Simulation summary

formula	symmetry	system	functional	remark	average DOS within approximately ±0.4 eV of the Fermi level [states/eV per atom]
Ba2Ir3O8	C2/m	Cl substituting for O (site 2 of 3), 1 in 16	OFR2	doubtful: the average over energy may be far from the value at the Fermi level itself, and can even change the other way	0.418
Ba8CuPt15	R-3m	-	WC	-	0.470